{"compound": "CdSiP2", "system": "(11-20)-cut slab, ~8 Å thick, indexed on the ordered crystal's axes", "method": "DFT (PBEsol)", "lattice parameter a [Å]": 6.764, "lattice parameter b [Å]": 6.895, "nearest-neighbor distance averaged over all atoms [Å]": 2.272, "separation of the outermost nuclei along the surface normal [Å]": 7.150}